First-principles data

r²SCAN+rVV10 gives a C atom (bonded to 3 H and Al; one of 3 alike) of intact adsorbed AlMe3 on (111) surface of TiN with a full oxygen overlayer where the next nitrogen layer would lie and hydrogen on every third oxygen atom (θ = 1.08 nm⁻²) (remark: an idealized termination) a bond length C-H of 1.10 Å, a bond length C-Al of 1.99 Å and a height above the adsorbate-free surface's top heavy atom of 2.6 Å.
ωB97M-V//ωB97X-D3(BJ) gives the gas-phase dissociation Ti(NH2)3(NMe2)⁺ → Ti(NH2)3 + NMe2⁺ (remark: not checked against measurements; a ground state's spin is unsure; the ion is taken intact, though it has a lower isomer) a dissociation energy at 0 K of 4.71 eV.
r²SCAN+rVV10 predicts that the reaction S-S + HF → S-F + H-S of one molecule with one S-S bond in amorphous GeS2 (at one 2.05 Å bond picked for a low transition state and as typical, with the attacked S bonded to 1 S and 1 Ge, and the leaving S to 1 S and 1 Ge at an angle of 100° to the bond) (remark: barely checked against measurements; a learned potential made the glass; other bonds change too; probably about 0.2 eV too low, to judge by coupled cluster on molecules; the highest of 2 saddles; a higher saddle may lie on the way) has a transition-state energy (relative to the free gas and the empty glass) of 2.02 eV and an activation barrier (from the molecule's lowest state beside the bond) of 2.41 eV.
LAK on r²SCAN geometries predicts that an In atom (bonded to 6 O; 2.24 Å from the defect) at an O vacancy (charge +2; the missing O was bonded to 1 In and 2 Ga; nearest metals Ga at 1.7 Å, Ga at 1.9 Å, In at 2.2 Å, In at 3.2 Å and Ga at 3.5 Å) in a-InGaO (In:Ga = 1:2) (remark: such values missed their lab check, which had only other elements; a learned potential made the glass) has a quadrupole coupling C_Q of ¹¹⁵In of 132 MHz.
r²SCAN+rVV10 predicts that the reaction Si-O + HF → Si-F + H-O of one molecule with one Si-O bond in Si₂₇C₁₈O₄₅H₅₄ model of porous organosilicate glass (SiCOH) with two methyls for every three silicon atoms (in the TS for cleavage of one 1.62 Å bond selected for a low saddle-point energy, between the attacked Si (bonded to 3 O, 1 C) and the leaving O (bonded to 2 Si, bond angle 136°)) (remark: the glass is a bond-switching model; the highest of 2 saddles) has an imaginary wavenumber with the rest of the glass held still of 224 cm-1, a distance from the attacked Si to the leaving O of 1.77 Å, a distance from the attacked Si to the molecule's F of 1.99 Å, a distance from the molecule's F to the transferred H of 1.37 Å and a distance from the leaving O to the transferred H of 1.06 Å.
PBE0-D3(BJ)/SMD//B3LYP-D4 predicts that Ta-O bond breaking by acid hydrolysis (H₃O⁺, aqueous) in the TaO(OH)₂-OTaO(OH)₂ cluster model of Ta₂O₅ (hydrolytic pathway, 1 M etchant, 2 added explicit waters) (remark: this method missed its lab check; the metal has fewer neighbors than in many solids, so may react far more easily than its film; the metal may hold too few waters; ωB97M-V's barriers on metals are below measured ones; forms with a further bridge, which can be much lower, were left out) has a Gibbs energy barrier at 25 °C (largest rise from the reactants or any minimum reached first) of 61.5 kJ/mol and a log10 of the Eyring rate per bond in s⁻¹ (25 °C, 1 mol/L of etchant) of 2.0.
PBEsol + Boltzmann transport with a constant relaxation time predicts that RhAs (rhodium monoarsenide) (Pnma, #62) (geometry optimized at the r²SCAN level, axis convention b < a < c) (remark: the same calculation in r2SCAN missed its lab check on Hall coefficients for a constant mean free path; the mean Hall coefficient's sign depends on the scattering that is assumed) has an ordinary weak-field Hall coefficient at 295 K (negative if electron-like) (field along a) of 2.19 ×10⁻¹⁰ m³/C, an ordinary weak-field Hall coefficient at 295 K (negative if electron-like) (field along b) of 0.399 ×10⁻¹⁰ m³/C, an ordinary weak-field Hall coefficient at 295 K (negative if electron-like) (field along c) of 4.76 ×10⁻¹⁰ m³/C and an ordinary weak-field Hall coefficient at 295 K (negative if electron-like) (averaged over directions) of 2.45 ×10⁻¹⁰ m³/C.
GGA-PBEsol gives Al-site Cl at the [1-10] symmetric tilt Σ3 (112) grain boundary in CsCl-type IrAl (areal solute density 1/0.88 nm⁻²) (remark: not checked against measurements) a segregation energy from a substitutional site in bulk IrAl (negative if bound) (most stable site) of -0.99 eV.